Task: estimate the HISS result for CaCo2P2 (P4/nmm, #129).
Answer: calculated bandgap energy 0.00 eV